Simulation summary

PET-OMAD-S (machine-learned potential) predicts that HfN2W [P-6m2] has a ΔHf of -1.0 eV/atom.